Computed values

solid Os2(C5Me5)2H4, crystal of discrete molecules packed in P2/c, 2 f.u. in the primitive cell
functional: PBE0-D4//rev-vdW-DF2
remark: the same calculation in rev-vdW-DF2 missed its lab check on differences between like compounds; melting and decomposition are ignored; this method overstates metal-organics' vapor pressures, on average over tenfold; a very soft mode may overstate the entropy and pressure
log10 of the vapor pressure in Pa (25 °C): -5.1
log10 of the vapor pressure in Pa (125 °C): 0.7
log10 of the vapor pressure in Pa (175 °C): 2.7
log10 of the vapor pressure in Pa (225 °C): 4.2
sublimation temperature at a vapor pressure of 1 Torr: 433 K

H-decorated Se_Si near the (001) Si–SiO₂ interface, 3.7 Å from interface 1 on the Si side
functional: r²SCAN
remark: one site in one model; this method missed its lab check
Si-H bond length (charge state +1): 1.477 Å
harmonic Si-H stretch wavenumber (charge state +1): 2226 cm-1
anharmonic Si-H stretch wavenumber (charge state +1): 2150 cm-1
harmonic Si-D stretch wavenumber (charge state +1): 1602 cm-1
anharmonic Si-D stretch wavenumber (charge state +1): 1562 cm-1